First-principles data

At the DFT (PBEsol) level, O<sub>6</sub>Pb<sub>3</sub>Ti (P4/mmm) shows a heat of formation of -1.60 eV per atom.

At the DFT (PBE) level, WZ AlAs shows a lowest zone-center optical phonon frequency (negative if imaginary) of 70.79 cm-1.

According to r2SCAN meta-GGA, a sheet of SnPtSSe3 has an effective mass of electrons of 0.47 m_e.

According to r2SCAN meta-GGA, GaInNSb (R3m) has a mean density of states in a window of roughly ±0.2 eV centred on E<sub>F</sub> of 0.212 states/eV per atom.